First-principles data

We ran HSE06 on r2SCAN geometries on a Zn atom (bonded to 3 O; to 4 O without the defect; 3.36 Å from the defect) at interstitial H (charge -1; as a hydroxyl; nearest metals Ga at 2.4 Å, Zn at 2.6 Å, In at 2.8 Å, Zn at 3.3 Å and Zn at 3.4 Å) in a-InGaZnO₄ (low density, 4.75 g/cc) (remark: such values missed their lab check; a learned potential made the glass; metals trap two of the electrons, and in HSE06 such forms are almost never as stable as charge +1; includes a lasting rearrangement of the glass) and found that its ⁶⁷Zn NMR quadrupolar coupling parameter C_Q is 48.7 MHz.